First-principles data

Zn₂Hg₂SeTe₃ (space group P-4m2) by AM05 (remark: doubtful: it includes the strain energy of another functional's geometry) => formation energy -0.3 eV per atom
HgCs (space group Pm-3m) by HSE06 hybrid DFT => formation energy -0.1 eV per atom